zinc metastannate (ZnSnO3) in R32 by PBEsol+D3 (remark: doubtful: it includes the strain energy of another functional's geometry) => E_f -1.67 eV/atom
MoAg in P-6m2 by GGA-PBEsol => E_f 0.49 eV/atom
ordered InAs0.4Sb0.6 in I-4m2 by GGA-PBE => E_f -0.15 eV/atom
Cd2SnMgO4 in P4mm by GGA-PBE => E_f -1.26 eV/atom
SrNdCoO4 in Cmcm by PBE+U => E_f -2.72 eV/atom
ordered Nb0.8Ta0.2N in R-3m by LDA => E_f -1.40 eV/atom
ordered In0.75Al0.25P in R3m by GGA-PBE => E_f -0.35 eV/atom
copper antimony ditelluride (CuSbTe2) in R-3m by GGA-PBEsol => E_f -0.02 eV/atom
CrH2 in Fm-3m by MACE-MPA-0 (machine-learned potential) (remark: not the ground state) => E_f -0.02 eV/atom
Li6NBr3 in C2/m by SevenNet-l3i5+D3(BJ) (machine-learned potential) => E_f -1.22 eV/atom
bismuth scandate (BiScO3) in Pm-3m by GGA-PBEsol => E_f -2.11 eV/atom
Ta2NbMoP4 in P3m1 by LDA (remark: doubtful: it includes the strain energy of another functional's geometry) => E_f -0.96 eV/atom